(0 0 1)-oriented Hf2N2O surface (space group C2/c), 4.8-Å-thick slab by DFT (PBEsol) -> ionization potential 2.66 eV
ThGa (space group Pnma), neutral N interstitial, 32-atom cell, Ga-rich by PET-MAD-S 1.6 (machine-learned potential) -> formation energy -2.44 eV
ordered MoS1.5Se0.5 (space group R3m), Fe substitutional on Mo (FeMo) (next to 6 S), 1 out of 8 by PBE+D3(BJ) -> net spin moment of the cell 2.003 μB, largest spin moment on one atom 1.792 μB
Si2GeC (space group P-4m2) by DFT-LDA (remark: doubtful: it includes the strain energy of another functional's geometry) -> energy of mixing from SiC and SiGe in the F-43m structure 413.5 meV/atom
CoAg (space group P-6m2) by PET-OMat-S (machine-learned potential) -> volume 14.5 Å³ per atom
ScGe2NbO8 (space group I-4), neutral Nb on the Ge site (NbGe) (site 1 of 2), simulation box of 24 atoms by DFT (PBEsol) (remark: doubtful) -> net spin moment of the cell 1 μB, largest spin moment on one atom 0.360 μB
MgZn2CdO4 (space group Pm) by PBEsol+U -> hole mass (harmonic mean over directions) 0.649 m_e
(1 1 0)-oriented TiNbRu2 surface (space group P4/mmm), 4.3-Å-thick slab by DFT (PBEsol) -> work function 4.41 eV
Th4AsP3Te4 (space group I-42m) by SevenNet-l3i5 (machine-learned potential) -> volume 26.7 Å³ per atom
2H-WTe2, sheet, layer number N = 1 by r2SCAN+rVV10 -> mean distance to the nearest neighbour 2.721 Å, height between the outermost atoms 3.596 Å, lattice constant a 3.538 Å
(1 1 0)-oriented ordered In0.5Ga0.5Se surface (space group P4/mmm), 5.7-Å-thick slab by DFT (PBE) -> calculated band gap 0.00 eV
(1 1 0)-oriented rock salt BaTe surface (space group Fm-3m), 12.3-Å-thick slab by DFT (PBEsol) -> surface energy 0.57 J/m²